{"compound": "rhombohedral perovskite CuLaO3", "method": "DFT-HSE06", "near-Fermi-level density of states (DOS, window half-width ≈ 0.4 eV) [states/eV per atom]": 0.184}
{"compound": "Hf3Cu", "space_group": "P4/mmm", "system": "Ti substituting for Hf (13-fold site), 1 in 24", "method": "HSEsol", "near-Fermi-level density of states (DOS, window half-width ≈ 0.4 eV) [states/eV per atom]": 0.681}
{"compound": "YZnGa", "space_group": "P63mc", "system": "Cu substituting for Zn, 1 in 8", "method": "DFT-PBEsol", "near-Fermi-level density of states (DOS, window half-width ≈ 0.4 eV) [states/eV per atom]": 0.363}
{"compound": "AgIn2Nb", "space_group": "P4/mmm", "system": "neutral Nb self-interstitial, supercell of 32 atoms", "method": "MS-B86bl", "near-Fermi-level density of states (DOS, window half-width ≈ 0.4 eV) [states/eV per atom]": 0.445}
{"compound": "Al3Zr2", "space_group": "Fdd2", "system": "Zr-site Ti, sublattice concentration 1/12", "method": "DFT (LDA)", "near-Fermi-level density of states (DOS, window half-width ≈ 0.4 eV) [states/eV per atom]": 0.610}
{"compound": "GeNiSr2", "space_group": "R3m", "system": "neutral Ni antisite on the Ge site, supercell of 28 atoms", "method": "DFT-PBEsol", "near-Fermi-level density of states (DOS, window half-width ≈ 0.4 eV) [states/eV per atom]": 0.862}
{"compound": "Ti2TaSb", "space_group": "P42/mmc", "system": "Hf substituting for Ta, 1 in 8", "method": "DFT-r2SCAN", "near-Fermi-level density of states (DOS, window half-width ≈ 0.4 eV) [states/eV per atom]": 1.221}
{"compound": "Ni3Ta", "space_group": "P63/mmc", "system": "neutral Ta monovacancy, supercell of 24 atoms", "method": "DFT-HSE06", "near-Fermi-level density of states (DOS, window half-width ≈ 0.4 eV) [states/eV per atom]": 0.275}
{"compound": "HfMoSe8Sn2", "system": "Sn-site Ga in a sheet, sublattice concentration 1/6", "method": "DFT-HSE06", "remark": "doubtful: the cells may differ in a second way, such as a distortion that only some of them made, so their differences needn't come from the stated change", "near-Fermi-level density of states (DOS, window half-width ≈ 0.4 eV) [states/eV per atom]": 0.184}
{"compound": "Ag2Au", "space_group": "I4/mmm", "system": "neutral Ag monovacancy, supercell of 27 atoms", "method": "DFT-PBEsol", "near-Fermi-level density of states (DOS, window half-width ≈ 0.4 eV) [states/eV per atom]": 0.247}
{"compound": "GeNiPd", "space_group": "P4/nmm", "system": "Ge-site Au, sublattice concentration 1/8", "method": "WC", "near-Fermi-level density of states (DOS, window half-width ≈ 0.4 eV) [states/eV per atom]": 0.396}
{"compound": "GeSc5Te5", "space_group": "P-1", "system": "Te-site Br (site 3 of 3), sublattice concentration 1/15", "method": "DFT-HSE06", "near-Fermi-level density of states (DOS, window half-width ≈ 0.4 eV) [states/eV per atom]": 0.288}